DFT results

r2SCAN+rVV10 run on hydroxylated monoclinic HfO2(001), with 7.6 bridging OH per nm², surface O atom (bonded to 2 Hf; 0.8 Å below the adsorbate-free surface's top heavy atom) beside reacted hexafluorobutadiene (turned into C4HF6 (with H from the slab, on Hf and O)), coverage 0.95 per nm² (remark: other products may be lower) finished: smallest bond length d(O–Hf) = 1.96 Å, O-Hf bond length (max) = 2.02 Å